Simulation summary

formula	case	theory	remark	result
4L MoS$_2$ (AbA/BcB/CbC/BcB)	stacking written from the bottom layer up, anion sites capitalized	rev-vdW-DF2	not checked against measurements	E$_v$ vs. top-surface vacuum level -5.571 eV; vacuum-aligned CBM (top-side vacuum reference) -4.587 eV
dissociation of adsorbed CH$_2$CCHCH into adsorbed CHCHCCH and H on Rh(111)	-	harmonic transition-state theory on r²SCAN+rVV10//rev-vdW-DF2	the same calculation in rev-vdW-DF2 missed its lab check on barriers; the slab's lower magnetic state isn't used	log10 of the forward rate constant in s⁻¹ at 200 °C 8.2; log10 of the forward rate constant in s⁻¹ at 300 °C 9.0; log10 of the forward rate constant in s⁻¹ at 400 °C 9.6; common logarithm of the rate constant of the back reaction in s⁻¹ per site, at 300 °C and unit coverages 7.4
amorphous SiO2 with 4.1 OH per nm²	O atom (in Cl2MoO; bonded to Mo) of the adsorbed product of the step O-H* + O-MoOCl3* → (O)2MoOCl2* + HCl (earlier: MoOCl4 binds at O-H and loses Cl as HCl), coverage 0.69 per nm²	HSE06 ΔSCF on r²SCAN+rVV10 geometries	not checked against measurements; one small patch, and a learned potential made the glass; the surface is metastable, as it has a lower form; the product may have lower forms	O 1s BE shift (reference: O attached to Mo in MoOCl$_4$ vapor) -0.93 eV
a-Ga$_2$O$_3$	Ga atom (neighbours O at 1.86, 1.87, 1.88 and 1.92 Å; nearest metal Ga at 2.87 Å; 2.36 Å from the defect) at an O vacancy holding two H (charge +1; as one H on metal and a hydroxyl; the missing O was bonded to 3 Ga; nearest metals Ga at 2.0 Å, Ga at 2.2 Å, Ga at 2.6 Å, Ga at 2.7 Å and Ga at 2.9 Å)	r2SCAN	a learned potential made the glass; this form is never the stable one in HSE06	s-like net spin within the atom's PAW radius 0.011 electrons; p contribution to the atom's net spin in its projector augmented-wave (PAW) sphere 0.010 electrons; d component of the site-projected spin magnetisation (PAW sphere) 0.007 electrons
a bilayer of MoSSe (S-Mo-Se from the bottom) on WSe2 in AbA CaC stacking	sites lettered from the bottom, anions in capitals, strained to a common lattice	HSE06-D3(BJ) on r²SCAN+rVV10 geometries	not checked against measurements; sensitive to the layer spacing, which this method didn't relax	E − E(AbA BcB) 11.81 meV per unit cell
iron–nickel neutral-atom pair in isolation	lowest electronic state found, interaction energy divided by the bare nuclear Coulomb repulsion	scalar-relativistic r²SCAN	not checked against measurements	screening function χ at an internuclear separation of 2 Å -0.000363
rs-Al$_{0.83}$Sc$_{0.17}$N doped with 12.5% O (anion-site basis) and containing 4.17% compensating cation vacancies (cation-site basis)	fully relaxed, single Al$_{38}$Sc$_8$N$_{42}$O$_6$ SQS	r²SCAN+rVV10	-	V per cation 17.51 Å³
beta-Si$_3$N$_4$	O$_{i}$-O$_{i}$, charge -1, C1 symmetry, local vibrational mode: the only one, mainly a stretch of N-N	HSE06 at r²SCAN's lattice	-	wave number within the harmonic approximation 1289 cm⁻¹
polar Pca2₁ ZrO$_2$ containing Sc on 6.25% of cation sites together with compensating O-site vacancies on 1.56% of O sites	film orientation (111), +1% biaxial strain, Zr$_{30}$Sc$_2$O$_{63}$ simulation cell, one quasi-random structure	r²SCAN+rVV10	-	Born effective charge Z* of Sc (average) 3.95 e; Born effective charge Z* of Zr (average) 5.35 e; Born effective charge Z* of O (average) -2.67 e
SiHN(CH$_3$)$_2$(ads) on the mixed Mo–Si termination of tetragonal MoSi$_2$(110)	-	r²SCAN+rVV10//rev-vdW-DF2	the same calculation in rev-vdW-DF2 missed its lab check	formation energy relative to CH$_4$(g), NH$_3$(g), SiH$_4$(g) and H$_2$(g) 0.38 eV
electron-attachment-induced fragmentation of vapor-phase SiFCl$_2$ into SiCl$_2$⁻ and neutral F	-	B2GP-PLYP-D3(BJ)//ωB97X-D3(BJ)	not checked against measurements	thermochemical threshold at 0 K 3.48 eV
GeCl2 adsorbed on hydroxylated α-Al2O3(0001), with 15.3 bridging OH per nm²	coverage 0.73 per nm², intact	RPBE-D3//r²SCAN+rVV10	not checked against measurements	adsorbate binding energy E$_b$ (more negative = stronger binding) -1.38 eV
InGaZnO$_4$ (amorphous)	reaction Zn-O + H2O → Zn-OH + H-O of one molecule with one Zn-O bond, site: one bond selected for low TS energy, length: 2.05 Å, attacked Zn neighbours: 4 O, leaving O neighbours: 2 Ga + 2 Zn, angles to the bond at O: 99°, 113°, 126°	r²SCAN+rVV10	this method missed its lab check on reaction energies; a learned potential made the glass; other bonds change too; the search is unsure in glasses with a metal	ΔE$_r$ with respect to the isolated gas molecule and the empty glass host (exothermic if < 0) -0.46 eV
amorphous MoO$_3$ with 4.1 × 10¹⁴ OH/cm² (model of Mo native oxide)	reaction O-H* + MoO2Cl2 → O-MoO2Cl* + HCl at a full inhibitor layer of 3-hexyne (bound by hexyne + H* → C6H11*; 2.7 per nm²), 10 Pa gas pressure, 1.46 nm² cell	transition-state theory on r²SCAN+rVV10	not checked against measurements; from a constrained structure, not a true saddle; one patch of a glass that a learned potential made; the products lie above the transition state; the separated products may be too high; with estimated vibrations	lg(r$_{net}$ / s⁻¹) per site, competing pathways excluded, T = 250 °C -2.6; lg(r$_{net}$ / s⁻¹) per site, competing pathways excluded, T = 400 °C -2.2; lg(r$_{net}$ / s⁻¹) per site, competing pathways excluded, T = 550 °C -1.9
the gas-phase reaction Zr(NEt2)4 → Zr(NHEt)(NEt2)3 + C2H4	-	transition-state theory on r²SCAN-D4//PBE0-D3(BJ)	not checked against measurements	lg(k∞/s⁻¹) at T = 200 °C -15.2; lg(k∞/s⁻¹) at T = 300 °C -10.3; lg(k∞/s⁻¹) at T = 400 °C -6.8
cadmium–xenon neutral-atom pair in isolation	lowest electronic state found, relative to the separated-atom limit	scalar-relativistic Hartree-Fock	not checked against measurements	E$_{int}$ at R = 0.35 Å 9469.5 eV; E$_{int}$ at R = 0.4 Å 6612.6 eV; E$_{int}$ at R = 0.45 Å 4805.2 eV; E$_{int}$ at R = 0.5 Å 3570.2 eV; E$_{int}$ at R = 0.6 Å 2027.9 eV; E$_{int}$ at R = 0.7 Å 1192.8 eV
Si dangling bond (backed by three Si) near the interface of SiO2 on Si(001) under 1.5% biaxial tension	in the silicon, 0.9 Å away from interface 2	r2SCAN	one site in one model; shallow levels aren't counted	most stable charge state over the full Si bandgap 0.00 e
aqueous cleavage of the Si-Si bond of SiH2-SiH2 in the ring SiH2(SiH2)4 (a cluster model of amorphous silicon) by F⁻	microsolvated by 3 extra waters, 1 mol/L etchant, associative route	r²SCAN-D4/SMD//B3LYP-D4	this method missed its lab check	relative Gibbs energy of the pre-reactive complex (25 °C, separated reactants as zero) 17.3 kJ/mol; ΔG‡(TS1) vs. separated reactants (Si–F formation, 25 °C) 54.5 kJ/mol; ΔG(INT1, adduct) at 25 °C relative to separated reactants 49.3 kJ/mol; free energy of intermediate 2, with the bond cleaved and a new group on the centre, relative to the isolated reactants at 25 °C 76.0 kJ/mol; relative free energy ΔG of the bond-cleaved intermediate Int3 bearing a new group on the centre at 25 °C (separated reactants taken as zero) 72.2 kJ/mol; free energy of the H-transfer transition state TS4 relative to the isolated reactants at 25 °C 77.4 kJ/mol
gaseous SeH⁺	triplet, cation of: selenium monohydride	B2GP-PLYP-D3(BJ)//ωB97X-D3(BJ)	the singlet is spin-contaminated, so the true gap is probably about twice this	singlet energy relative to the triplet (without ZPE) 0.46 eV
an isolated pair of neutral Li and Be atoms	lowest electronic state found, head-on collision, by centre-of-mass energy	scalar-relativistic MP2	not checked against measurements	classical turning point at 1000 eV 0.105 Å
the Σ73 (830)[001] symmetric tilt grain boundary in fcc Ir	-	PBEsol	not checked against measurements	separation energy 5.09 J/m2
electron-impact cracking of WOBr$_2$ gas to WOBr⁺ + Br + 2e⁻	-	PBE0-D3(BJ)//ωB97X-D3(BJ)	not checked against measurements; a ground state's spin is unsure	thermochemical threshold at 0 K 12.45 eV
bare monoclinic-phase HfO$_2$ (-111) substrate	Cl atom (bonded to 2 Hf of the surface) of the adsorbed product of the step MoO2Cl2 → MoO2Cl* + Cl*, adsorption density 0.76 nm⁻²	HSE06 ΔSCF on r²SCAN+rVV10 geometries	not checked against measurements; the product may have lower forms	Cl 2p3/2 BE shift (reference: Cl attached to Mo in MoO$_2$Cl$_2$ vapor) -3.13 eV
ZrO$_2$:Sc,F (P21/c monoclinic) with 12.5% cation-site Sc and 6.25% anion-site F	fully relaxed, single Zr$_{28}$Sc$_4$O$_{60}$F$_4$ SQS	r2SCAN	not checked against measurements	direction-averaged optical permittivity 4.67